DFT results

compound	system	functional	remark	result
P-P bond scission in adsorbed P2 to give 2 P* on Mo(110)	-	RPBE//rev-vdW-DF2	not checked against measurements	reaction energy with each species adsorbed separately -1.40 eV
clean (0001) facet of Ru	reaction Hf(NMe2)4 → C8H23HfN4* + H* (by C-H scission; Hf(NMe2)4 = tetrakis(dimethylamido)hafnium) at a full inhibitor layer of 2,2,6,6-tetramethyl-3,5-heptanedione (enol) (bound by Hthd → C11H19O2* + ½ H2; 1.9 per nm²), cell footprint 1.57 nm²	optB88-vdW//r²SCAN+rVV10	not checked against measurements; a product has no bond to the surface, and might desorb	reaction energy to the adsorbed products, relative to the separated reactants 0.29 eV